DFT results

We ran RPBE on an individual manganese atom on otherwise adsorbate-free NiSi(010) (Pnma indexing, smallest lattice constant b) (remark: the same calculation in r2SCAN+rVV10 missed its lab check on barriers; the thin slab distorts; the surface is metastable, as it has a lower form) and found that its lowest hopping diffusion barrier is 0.793 eV. When an O atom (bonded to 3 In and 1 Zn; 3.38 Å from the defect) at an O vacancy (charge +2; the missing O was bonded to 3 In; nearest metals In at 2.2 Å, In at 2.4 Å, In at 2.7 Å, Ga at 2.8 Å and Zn at 3.3 Å) in a-InGaZnO (In:Ga:Zn = 2:3:1) is calculated with HSE06 on r²SCAN geometries (remark: such values missed their lab check; a learned potential made the glass), the ¹⁷O C_Q is -2.35 MHz. When an As_{B}-V_{B} pair in cubic AsB (charge -1, atom: As with 3 B at 2.07 Å, 2.0 Å from the defect) is calculated with PBEsol ΔSCF on r²SCAN geometries (remark: such values missed their lab check; one k-point can split like atoms by about 0.3 eV), the As 3d binding energy shift with respect to the pristine bulk is -1.65 eV. We ran LAK on r²SCAN geometries on a Ga atom (bonded to 5 O; 3.67 Å from the defect) at an O vacancy (charge +2; the missing O was bonded to 1 In and 2 Ga; nearest metals Ga at 2.5 Å, In at 2.7 Å, In at 3.4 Å, Ga at 3.6 Å and Ga at 3.7 Å) in amorphous In-Ga-O with In:Ga = 1:5 (remark: such values missed their lab check; a learned potential made the glass; includes a lasting rearrangement of the glass) and found that its quadrupole interaction constant C_Q of the ⁷¹Ga nucleus is -17.0 MHz. We ran r2SCAN meta-GGA on Ni at a Ru site of the [1̄11] Σ7 (321) symmetric tilt grain boundary in RuAl with the CsCl structure (solute on the Ru site 2.2 Å away from the interface plane, boundary area of 1.00 nm² per solute atom) (remark: not checked against measurements) and found that its E_seg relative to a substitutional site in bulk RuAl (negative if bound) is 0.00 eV. We ran PBEsol at r²SCAN's lattice on a Ge_{Zr}-Si_{Zr} pair in monoclinic O₂Zr (P2₁/c) (q = +1, point group C1) and found that its interatomic distance d_Si–O from the defect Si, averaged over 4 adjacent O atoms is 1.675 Å. When a Hf_{Al}-V_{O} pair in alpha-Al₂O₃ (R3̄c) (charge -1, spin 1, about C1 symmetry, nucleus: O with 4 Al at 1.86 to 1.96 Å, 3.44 Å from the atom with the most spin) is calculated with r²SCAN on HSE06 geometries (remark: the ground state is unsure; in a test radical the isotropic part was over 25% off the all-electron value), the isotropic hyperfine parameter a for ¹⁷O is -17.4 MHz and the electron–nuclear dipolar coupling constant T for ¹⁷O (A∥ = A_iso + 2T) is -1.81 MHz. We ran r2SCAN meta-GGA on an O atom (bonded to 1 In and 2 Ga; 3.63 Å from the defect) at interstitial H (charge +1; as a hydroxyl; nearest metals Ga at 2.5 Å, Ga at 2.7 Å, Ga at 2.7 Å, In at 2.7 Å and Ga at 3.3 Å) in amorphous In-Ga-O with In:Ga = 1:2 (remark: such values missed their lab check; a learned potential made the glass) and found that its ¹⁷O C_Q is 4.21 MHz and its EFG tensor asymmetry is 0.51. When a Ba_{Hf}-V_{O} pair in monoclinic HfO₂ (P2₁/c) (charge +1, spin 1/2, on the O site with 3 Hf at a mean 2.08 Å, about C1 symmetry, nucleus: Hf with 7 O at 2.01 to 2.27 Å, 4.07 Å from the atom with the most spin) is calculated with r²SCAN on HSE06 geometries (remark: this charge is never the stable one), the net unpaired spin inside the atomic Voronoi polyhedron is 0.001 electrons. We ran optB86b-vdW on r²SCAN geometries on the Be_{Au} defect in Al₂Au (Fm3̄m) (remark: not checked against measurements) and found that its dissolution energy of Be with elemental bulk Be and Au as reference states is 1.65 eV. We ran HSE06 hybrid DFT on F on O's site next to Si on Hf's site in HfSiO4 (I41/amd) (charge +2, spin 1/2, about C1 symmetry, nucleus: O with 1 Si at 1.67 Å and 1 Hf at 2.15 Å, with the most spin) and found that its l = 1 component of the spin population in the atom's PAW sphere is 0.611 electrons. When the reaction Al-O + NH3 → Al-NH2 + H-O of one molecule with one Al-O bond in vitreous Al₃O₃N (single representative site, d(Al–O) = 1.77 Å, attacked Al coordination: 3 O + 1 N, leaving O coordination: 3 Al, ∠Al–O–Al = 112° and 114° to the breaking bond) is calculated with r²SCAN on r²SCAN+rVV10 geometries (remark: barely checked against measurements; a learned potential made the glass; other bonds change too; probably about 0.2 eV too low, to judge by coupled cluster on molecules; the search is unsure in glasses with a metal; the attacked bond doesn't fully break; a higher saddle may lie on the way), the energy of the activated complex relative to the free gas and the bare glass is 3.51 eV. We ran r²SCAN+rVV10 on the band of the O-H stretch of hydrogen-bonded OH bonded to Si (the 3rd highest in wavenumber of 3 such; one mode per cell) at the reacting site after the step O-SiMe3* + Sn(NMe2)4 → O-Sn(NMe2)3* + SiMe3(NMe2) (earlier: SiMe3(NMe2) binds at O-H and loses NMe2 as HNMe2) on α-cristobalite SiO₂(101) surface with 4.9 single silanol groups per nm² (cell area 1.6 nm²) (remark: such values missed their lab check in r2SCAN+rVV10; the product may have lower forms) and found that its wave number (harmonic) is 2909 cm-1 and its harmonic wavenumber with deuterium substituted for hydrogen is 2116 cm-1. We ran r²SCAN ΔSCF on r²SCAN+rVV10 geometries on a W atom (in ClO2W; bonded to 2 O and Cl, and to Cu of the surface) of reacted WO2Cl2 (split into ClO2W (on Cu) and Cl (on Cu)) on pristine Cu(111) (1.14 nm⁻² coverage) (remark: not checked against measurements; other products may be lower; less sure for a transition metal in a compound) and found that its work-function-corrected W 4f7/2 BE shift (adsorbate-free surface Φ added) relative to W coordinated by 2 O and 2 Cl in gas-phase WO₂Cl₂ is -4.48 eV, its ΔEB(W 4f7/2), initial-state part (vs. W bound to 2 O and 2 Cl in gas-phase WO₂Cl₂, adsorbate-free surface WF added) is -0.84 eV and its final-state (screening) part of the W 4f7/2 shift (relative to W bonded to 2 O and 2 Cl in gaseous WO2Cl2, after adding the adsorbate-free surface's work function) is -3.64 eV. We ran r²SCAN+rVV10 on single Hf atom on bicrystalline freestanding monolayer h-BN, 21.8° tilt boundary, 5-7 ring structure with N-N bonds (remark: not checked against measurements; a trap on the path costs more to leave; from below, a trap on the path costs more to leave; the highest hop lies on one face, not in the crossing; assumes that the spin changes freely) and found that its Ea for penetration of the sheet from above, from the landing site is 0.44 eV and its Ea for penetration of the sheet from below, from the landing site is 0.51 eV. We ran ωB97M-V//ωB97X-D3(BJ) on the metathesis reaction AlH₂Cl + SiH₄ → AlH₃ + SiH₃Cl in the gas phase (remark: not checked against measurements) and found that its molar reaction enthalpy ΔrH at T = 298 K is 76.3 kJ mol⁻¹, its reaction free energy ΔG at 100 °C and 1 bar is 76.2 kJ mol⁻¹, its reaction free energy ΔG at 200 °C and 1 bar is 76.1 kJ mol⁻¹, its reaction free energy ΔG at 300 °C and 1 bar is 76.1 kJ mol⁻¹ and its reaction free energy ΔG at 400 °C and 1 bar is 76.0 kJ mol⁻¹. When a hydroxyl's O at interstitial H (charge +1) in amorphous InGaZnO4 is calculated with r²SCAN with half a core hole (remark: such values missed their lab check; a learned potential made the glass; some sites aren't minima in HSE06; some sites include a lasting rearrangement of the glass), the O K-edge NEXAFS centroid position (528 to 548 eV, broadened by 1 eV, energy axis calibrated on the experimental ZnO peak, mean of the 4 absorbing sites with a first coordination shell of 2 In) is 540.12 eV and the centre of gravity of the oxygen K-edge absorption spectrum in the range 528–548 eV (broadened by 1 eV, calibrated to the experimental ZnO peak), mean for the 7 sites with 2 In and 1 Ga nearest neighbours is 540.06 eV. When the reaction HF(g) → HF(surface, split or whole) on GaN(0001), with NH2 on three in four of the top Ga atoms and NH3 on the rest, after adsorbing 7.6 HF per nm² (1.05 nm² cell) is calculated with HSE06//r²SCAN+rVV10 (remark: not checked against measurements; the polar slab has an unscreened field), the mean ΔE_rxn from zero up to this coverage is -1.24 eV and the incremental reaction energy, averaged from 5.7 per nm² up to this coverage is -1.10 eV. When the Au_{Ga} defect in CuAu-I ordered As₂GaIn (P4̄m2) (In and Ga in alternate (001) planes (the real alloy is mostly random), charge 0, atom: As with 1 Ga at 2.43 Å, 1 Au at 2.52 Å and 2 In at 2.64 Å, 2.5 Å from the defect) is calculated with HSE06 ΔSCF on r²SCAN geometries (remark: such values missed their lab check; one k-point can split like atoms by about 0.3 eV; less sure, as charge may have moved towards the hole), the As 3d binding energy shift with respect to the pristine bulk is -0.07 eV. When the metathesis reaction TiHBr₃ + BH₃ → TiH₂Br₂ + BH₂Br in the gas phase is calculated with collision-limit rate theory on r²SCAN-D4//ωB97X-D3(BJ) (remark: not checked against measurements; no saddle was found, and the real rate may be far lower; the pair may be trapped as a complex), the log10 k∞ at 100 °C (upper limit, k∞ in cm³ molecule⁻¹ s⁻¹) is -24.6, the log10 k∞ at 200 °C (upper limit, k∞ in cm³ molecule⁻¹ s⁻¹) is -21.0, the log10 k∞ at 300 °C (upper limit, k∞ in cm³ molecule⁻¹ s⁻¹) is -18.7 and the log10 k∞ at 400 °C (upper limit, k∞ in cm³ molecule⁻¹ s⁻¹) is -17.0. When the pre-reaction complex for the gas-phase abstraction reaction Nb(CH₃O)₅ + CH₃ → Nb(CH₃O)₄(HCHO) + CH₄ (doublet spin state) is calculated with PBE0-D3(BJ)//ωB97X-D3(BJ) (remark: not checked against measurements), the enthalpy at 298 K with respect to the infinitely separated reactants is -7.6 kJ mol⁻¹. We ran r²SCAN+rVV10 on the reaction Si-Si + CH3OH → Si-OCH3 + H-Si of one molecule with one Si-Si bond in a-SiC:H with 42 at.% H (modeled as Si₄₀C₄₄H₆₀) (at the TS, representative 2.47 Å Si–Si bond, attacked Si with 3 C + 1 Si neighbours, leaving Si with 3 C + 1 Si neighbours at 101°, 110°, 119° to the bond) (remark: the glass is a bond-switching model) and found that its ν_imag (rest of the glass frozen) is 322 cm-1, its internuclear distance r(Si–Si), attacked atom to leaving atom is 3.02 Å, its distance between the attacked Si and the O of the molecule is 1.97 Å, its separation between the incoming molecule's O and the transferred H is 1.06 Å and its internuclear distance r from the migrating H to the leaving-group Si is 2.05 Å. We ran detailed balance with unit sticking on optB88-vdW//rev-vdW-DF2 on Zr(N(CH3)2)3Cp adsorbed on Al-terminated D023-ZrAl3(110) (remark: the same calculation in rev-vdW-DF2 missed its lab check on binding energies) and found that its common logarithm of the desorption rate coefficient k_des in s⁻¹ at 200 °C is 4.0, its common logarithm of the desorption rate coefficient k_des in s⁻¹ at 300 °C is 7.0 and its common logarithm of the desorption rate coefficient k_des in s⁻¹ at 400 °C is 9.0. We ran DFT (PBEsol) on atomic boron adsorbed on the (0001) surface of Ru (P6₃/mmc) (unreconstructed, on the close-packed B step with triangular microfacet, vicinal (011̄9), mean terrace 10.5 Å, A and B steps in alternation, one B per 8.1 Å of step edge, step-adsorbed B binding 1 Ru of the step edge, 1 Ru of the terrace and 2 Ru of the step foot) (remark: not checked against measurements) and found that its relative energy ΔE with respect to the most favorable terrace site is -0.30 eV.